compound	symmetry	case	method	remark	result
quartz (SiO<sub>2</sub>)	P3<sub>2</sub>21	complex of a F interstitial defect and O-site S, charge 0, spin 1/2, about C1 symmetry, nucleus: O with 2 Si at 1.61 Å, 3.26 Å from the atom with the most spin	HSE06	-	isotropic ¹⁷O hyperfine coupling a -3.38 MHz; axial ¹⁷O hyperfine coupling b (A∥ = a + 2b) -1.08 MHz; quadrupole coupling eQVzz/h of ¹⁷O -5.50 MHz; field-gradient asymmetry η 0.17; net spin on the atom (in its Voronoi cell) 0.008 electrons; net p spin on the atom (in its PAW sphere) 0.004 electrons
isolated slab with 6 metal-atom layers built from bulk P42/nmc HfO<sub>2</sub> in the (001) orientation	-	Miller indices referred to a 3.6 × 3.6 × 5.2 Å cell, 1 NH<sub>3</sub> adsorbed per 25 Å² surface cell on each side	HSE06 on r²SCAN+rVV10 geometries	not checked against measurements; the film left that phase as it relaxed, and what it became depends on the search	excess energy per surface area (mean of both faces, relative to the crystal and free NH3 at 0 K) 0.330 J/m²